Computed values

amorphous InGaZnO_x (In/Ga/Zn molar ratio 5/1/3), O atom (of a hydroxyl; neighbours Zn at 2.06 Å (which has 5 O), In at 2.17 Å (6 O), In at 2.39 Å (5 O); H at 1.015 Å; 1.01 Å from the defect) at interstitial H (charge -1; as a hydroxyl; nearest metals Zn at 2.4 Å, In at 2.6 Å, In at 2.7 Å, In at 2.7 Å and In at 2.8 Å) / DFT (r2SCAN) (remark: such values missed their lab check; a learned potential made the glass; it may ionize in a larger cell; metals trap two of the electrons, and in HSE06 such forms are almost never as stable as charge +1) / quadrupole coupling C_Q of ¹⁷O: -3.01 MHz / field-gradient asymmetry η: 0.58
lone rhodium adatom at an A step on Rh(111) whose edge has tantalum in every second site / r2SCAN+rVV10 (remark: the slab's magnetism may be an artefact; the added element's arrangement is assumed) / energy at the step's foot relative to the terrace: -1.538 eV
amorphous InGaZnO4 of low density (5.24 g/cm³), In atom (bonded to 6 O at 2.11 to 2.40 Å), defect-free, quenched sample 1 / DFT (r2SCAN) (remark: such values missed their lab check, which had only other elements; a learned potential made the glass; the sign means little, as η is near 1) / quadrupole coupling C_Q of ¹¹⁵In: -106 MHz / field-gradient asymmetry η: 0.91
amorphous InGaZnO_x (In/Ga/Zn molar ratio 3/1/1), O atom (bonded to 2 In and 1 Zn; 2.99 Å from the defect) at an O vacancy holding one H (charge -1; as H on metal; the missing O was bonded to 2 In and 2 Zn; nearest metals Ga at 1.6 Å, In at 1.6 Å, Zn at 2.1 Å, Ga at 3.2 Å and Zn at 3.4 Å) / LAK on r2SCAN geometries (remark: such values missed their lab check; a learned potential made the glass; it may ionize in a larger cell; metals trap two of the electrons, and in HSE06 such forms are almost never as stable as charge +1; the sign means little, as η is near 1) / quadrupole coupling C_Q of ¹⁷O: -3.09 MHz
F on O's site in amorphous In-Ga-Zn oxide (In:Ga:Zn = 3:1:2), at an O site originally bonded to Zn at 1.96 Å, Zn at 2.05 Å, In at 2.11 Å, In at 2.31 Å / DD-PBE0 (remark: a learned potential made the glass; not checked against measurements; one site in one model) / reaction energy of filling the O vacancy (negative if favourable) (from ½F2, charge 0 when empty and +1 when filled, Fermi level at the conduction band minimum): -4.51 eV / reaction energy of filling the O vacancy (negative if favourable) (from ½F2, charge +2 when empty and +1 when filled, Fermi level at the conduction band minimum): -4.58 eV
4H-CSi, tungsten at an interstitial site, 4H phase, neutral defects at a density of 1×10^20 cm^-3 / PBEsol (partly with r2SCAN force constants) + T-matrix and Boltzmann transport (remark: the same calculation in r2SCAN missed its lab check; from a small supercell, whose images affect the defect strongly; the force constants are rough) / mean phonon-defect scattering rate from the force-constant change alone (2 THz): 0.16 ns⁻¹ / mean phonon-defect scattering rate from the force-constant change alone (3 THz): 0.94 ns⁻¹ / mean phonon-defect scattering rate from the force-constant change alone (4 THz): 4.1 ns⁻¹ / mean phonon-defect scattering rate from the force-constant change alone (6 THz): 140 ns⁻¹ / mean phonon-defect scattering rate from the force-constant change alone (8 THz): 170 ns⁻¹ / mean phonon-defect scattering rate from the force-constant change alone (12 THz): 210 ns⁻¹
gas-phase dissociative ionization e⁻ + Ir(iPr-amd)(CO)2 → Ir(CO)2 + iPr-amd⁺ (rearranged) + 2 e⁻, iPr-amd: N,N'-diisopropylacetamidinato / r2SCAN-D4//ωB97X-D3(BJ) (remark: not checked against measurements) / thermochemical threshold energy at 0 K: 10.21 eV
a-SiO<sub>2</sub> (4.1 OH/nm²), inhibitor layer of (dimethylamino)dimethyl(3,3,3-trifluoropropyl)silane (bound by SiMe2(C2H4CF3)(NMe2) + H* → SiC5H10F3* + C2H7N), cell footprint 1.45 nm² / r2SCAN+rVV10 (remark: this method missed its lab check on layers' densities and losses; one patch of a glass that a learned potential made; the slab has a lower form) / saturation coverage (until sites run out or further molecules gain over 0.5 eV less than the first): 2.1 molecules per nm²
gas-phase reaction Zn(OiPr)2 + HF → ZnF(OiPr) + iPrOH / ωB97M-V//PBE0-D3(BJ) (remark: not checked against measurements; the saddle lies below the separated products; the reactants first form a complex; the barrier from the reactants' complex may be much higher) / activation enthalpy at 298 K (one step, from separated reactants): -51.7 kJ/mol / Gibbs energy of activation at 298 K and 1 bar (one step, from separated reactants): -8 kJ/mol / Gibbs energy of activation at 500 K and 1 bar (one step, from separated reactants): 22 kJ/mol / Gibbs energy of activation at 700 K and 1 bar (one step, from separated reactants): 53 kJ/mol
initially bare rutile TiO2(110), after adsorbing 5.2 HBr per nm², 1.15 nm² cell / r2SCAN+rVV10 (remark: sensitive to the slab's thickness) / mean Bader charge before the modification (surface O bonded to 1 H of the added atoms): -1.04 e / mean Bader charge after the modification (surface O bonded to 1 H of the added atoms): -1.22 e / mean length of the intact back bonds to Ti before the modification (surface O bonded to 1 H of the added atoms): 1.817 Å / mean length of the intact back bonds to Ti after the modification (surface O bonded to 1 H of the added atoms): 1.999 Å
one Cs atom on free-standing graphene with a single C vacancy / rev-vdW-DF2 on r2SCAN+rVV10 geometries (remark: not checked against measurements) / barrier to pass through the sheet from where it lands: 10.22 eV
surface reaction TiCl<sub>3</sub>(ads) → TiCl<sub>2</sub>(ads) + Cl(ads) on C49-TiSi<sub>2</sub>(021) with Si termination (lattice parameters a < c < b) / RPBE//rev-vdW-DF2 (remark: this method puts whole depositions too far uphill; the surface itself rearranges) / reaction energy (each species adsorbed separately): -0.40 eV
amorphous SiO2 on amorphous InGaZnO4 (model 2), O atom (bonded to 1 H at 0.99 Å, 1 Zn at 1.94 Å and 2 In at 2.15 to 2.35 Å; bonded to the added H; 4.8 Å into the amorphous InGaZnO4 from the interface) at Mg on Ga's site with added H (charge 0; 4.3 Å into the amorphous InGaZnO4 from the interface) in a stack / PBEsol ΔSCF on HSE06 geometries (remark: atoms' shifts narrowly missed their lab check; one small model of the interface) / core-level O 1s binding-energy shift (relative to the same atom without the defect): 1.94 eV / initial-state part of the O 1s shift (relative to the same atom without the defect): 1.42 eV / final-state (screening) part of the O 1s shift (relative to the same atom without the defect): 0.52 eV
W at the (10-13)[1-210] symmetric tilt grain boundary in hcp Ru, substituting for Ru 2.6 Å from the boundary plane, one solute atom per 0.67 nm² / DFT (r2SCAN) (remark: this method missed its lab check) / segregation energy from a substitutional site in bulk Ru (negative if bound): 0.01 eV
Ge dangling bond back-bonded to two Ge and one O near the GeO<sub>2</sub>/Ge(001) interface, 0.9 Å into the Ge from interface 1, total charge 0, reaction: Ge• + H2 → Ge-H + H / DFT (r2SCAN) (remark: one path at one site in one model; the released atom ends up bonded, not free; only H's modes are counted; not checked against measurements) / zero-point correction to the forward barrier (with hydrogen): -0.158 eV / zero-point correction to the forward barrier (with deuterium): -0.112 eV / zero-point correction to the reverse barrier (with hydrogen): -0.160 eV / zero-point correction to the reverse barrier (with deuterium): -0.113 eV / zero-point correction to the reaction energy (with hydrogen): 0.002 eV / zero-point correction to the reaction energy (with deuterium): 0.001 eV
hydroxylated monoclinic HfO<sub>2</sub>(-111) slab carrying 2.3 bridging and 2.3 terminal OH groups per square nanometer, band of the rock of CH3 bonded to Si (mixed with the antisymmetric Si-C stretch of CH3 bonded to Si; the 2nd highest in wavenumber of 3 such; 2 modes per cell) at the reacting site after the step O-H* + SiMe3(NMe2) → O-SiMe3* + HNMe2, cell covering 1.3 square nanometres / DFT (PBEsol) (remark: not checked against measurements; the product may have lower forms; rough, from few k-points) / infrared intensity (per cell, summed over both in-plane directions): 74 km/mol
polar orthorhombic (Pca21) ZrO<sub>2</sub> with Dy on 6.25% of the cation sites and compensating vacancies on 1.56% of the O sites, fully relaxed, single Zr<sub>30</sub>Dy<sub>2</sub>O<sub>63</sub> SQS / DFT (PBEsol) (remark: not checked against measurements) / Hill bulk modulus: 202 GPa / Hill shear modulus: 94 GPa
SiHBr<sub>3</sub>/NbSi<sub>2</sub>(10-12) (Si-terminated) / rev-vdW-DF2 (remark: this method missed its lab check; some starts fell apart, so it may be short-lived) / adsorption energy (negative if bound): -0.47 eV / formation energy (against HBr(g), SiH4(g) and H2(g)): -2.77 eV
a shorted capacitor of polar (Pca21) Hf0.5Zr0.5O2 (001) between Mo(110) electrodes, 8 cation planes thick, ordered alloy, bcc Mo strained to fit the film, abrupt single-domain model, polarization counted from cubic fluorite, with Ta in place of all the outermost cations and 1/2 O added for each outermost cation at its top interface, polarized away from the top interface / RPBE on r2SCAN+rVV10 geometries (remark: the same calculation in HSE06 missed its lab check) / electron barrier (interface that the polarization points away from): 1.80 eV / electron barrier (interface that the polarization points toward): 1.30 eV / hole barrier (interface that the polarization points away from): 2.37 eV / hole barrier (interface that the polarization points toward): 2.87 eV
wz-AlN with a cation-site Sb concentration of 16.7%, fully relaxed, single Al<sub>40</sub>Sb<sub>8</sub>N<sub>48</sub> SQS / r2SCAN+rVV10 / effective coordination number of Al: 4.0 / mean bond length of Al: 1.910 Å / effective coordination number of Sb: 3.3 / mean bond length of Sb: 2.132 Å / effective coordination number of N: 3.7 / mean bond length of N: 1.924 Å
ferroelectric orthorhombic (Pca2_1) Hf<sub>0.5</sub>Zr<sub>0.5</sub>O<sub>2</sub>(001) sandwiched between short-circuited Co-terminated CoSi<sub>2</sub>(001) electrodes, 8 cation planes thick, ordered alloy, fluorite-type CoSi2 strained to fit the film, abrupt single-domain model, polarization counted from cubic fluorite, polarized from bottom to top, with one O vacancy in the outermost layer at the bottom interface, one per 53 Å², neutral cell / LDA on r2SCAN+rVV10 geometries (remark: not checked against measurements; the electrode is strained by up to 5.1%) / vacancy formation energy (relative to O2 at 0 K, uncorrected): 4.35 eV
amorphous In<sub>2</sub>O<sub>3</sub> (a-In<sub>2</sub>O<sub>3</sub>), O atom (bonded to 4 In; 3.25 Å from the defect) at an O vacancy (charge 0; the missing O was bonded to 3 In; nearest metals In at 1.9 Å, In at 2.4 Å, In at 3.1 Å, In at 3.7 Å and In at 3.8 Å) / LAK on r2SCAN geometries (remark: such values missed their lab check; a learned potential made the glass; the structure isn't a minimum in HSE06; it may ionize in a larger cell; includes a lasting rearrangement of the glass) / quadrupole coupling C_Q of ¹⁷O: -3.04 MHz
SiHN(CH3)2 adsorbed on Si-terminated NiSi2(111) / optB88-vdW//rev-vdW-DF2 (remark: the same calculation in rev-vdW-DF2 missed its lab check) / formation energy (against CH4(g), NH3(g), SiH4(g) and H2(g)): 0.72 eV
gaseous SBr2⁻, doublet, anion of: sulfur dibromide / ωB97X-D3(BJ) / harmonic wavenumber (mode 1 of 3 in ascending order): 88 cm-1 / harmonic wavenumber (mode 2 of 3 in ascending order): 133 cm-1 / harmonic wavenumber (mode 3 of 3 in ascending order): 227 cm-1
HfSi(210) surface reaction CH<sub>3</sub>O* → HCHO* + H* (Si-terminated slab, cell edges b < c < a) / harmonic transition-state theory on r2SCAN+rVV10//rev-vdW-DF2 (remark: the same calculation in rev-vdW-DF2 missed its lab check on barriers) / log10 of the forward rate constant in s⁻¹ (200 °C): -2.3 / log10 of the forward rate constant in s⁻¹ (300 °C): 0.1 / log10 of the forward rate constant in s⁻¹ (400 °C): 1.8 / log10 of the backward rate constant in s⁻¹ (300 °C, per site at unit coverages): 5.2
Σ41 (540)[001] symmetric tilt grain boundary in fcc Ag / DFT (r2SCAN) (remark: a lower structure may exist; may depend on the cell's size) / shortest Ag-Ag distance: 2.67 Å
Al (Fm-3m, no. 225), substitutional-interstitial Mn-H pair (Mn on the Al site), 108-site supercell, pair separation 3.35 Å, 2 common host neighbors, H coordinated by 4 Al / DFT (r2SCAN) / shortest H-Al distance: 1.83 Å
amorphous In-Ga-Zn oxide (In:Ga:Zn = 10:1:1), O atom (bonded to 2 In and 1 Ga; 3.44 Å from the defect) at an O vacancy holding two H (charge +2; as one H on metal and a hydroxyl; the missing O was bonded to 3 In; nearest metals In at 1.8 Å, In at 2.3 Å, In at 2.3 Å, In at 3.2 Å and In at 3.6 Å) / LAK on r2SCAN geometries (remark: such values missed their lab check; a learned potential made the glass) / quadrupole coupling C_Q of ¹⁷O: 5.72 MHz
slab model of the monoclinic Hf<sub>0.5</sub>Zr<sub>0.5</sub>O<sub>2</sub> (111) surface (P21/c, free-standing, 5 cation layers), alternating Hf and Zr planes, 4 O replaced by NH per 49 Å² cell on each surface / r2SCAN+rVV10 (remark: not checked against measurements; sensitive to the arrangement of H) / mean bond length of N bound to 4 cations (at the face with the higher vacuum level): 2.14 Å / mean Bader charge of N bound to 4 cations (at the face with the higher vacuum level): -1.70 e / mean bond length of NH bound to 3 cations (at the face with the higher vacuum level): 2.27 Å / mean Bader charge of NH bound to 3 cations (at the face with the higher vacuum level): -1.26 e / mean bond length of NH2 bound to 2 cations (at the face with the higher vacuum level): 2.33 Å / mean Bader charge of NH2 bound to 2 cations (at the face with the higher vacuum level): -0.66 e
P21/c monoclinic phase of HfO<sub>2</sub> with Ce dopants occupying 6.25% of cation sites, coherent with the (111) plane of the polar phase at 0% biaxial strain, in its own most stable orientation, one SQS supercell (Hf<sub>30</sub>Ce<sub>2</sub>O<sub>64</sub>) / r2SCAN+rVV10 (remark: not checked against measurements; the monoclinic phase is strongly distorted) / energy relative to the polar Pca21 film: 46.0 meV per formula unit
B replacing Si at the (103)[010] STGB in C11b WSi<sub>2</sub>, areal solute density 1/1.00 nm⁻² / DFT (r2SCAN) (remark: not checked against measurements) / Rice-Wang change in the work of separation per solute atom (negative if embrittling) (solute at its most stable site on either fracture surface): -0.30 eV / change in the work of separation per area (solute at its most stable site on either fracture surface): -0.05 J/m² / free-surface segregation energy from a substitutional site in bulk WSi2 (negative if bound) (solute at its most stable site on either fracture surface): -0.62 eV
hexagonal wurtzite GaN, (0001) growth plane, 0% biaxial strain / r2SCAN+rVV10 (remark: not checked against measurements) / longitudinal sound speed along c at open circuit: 8.17 km/s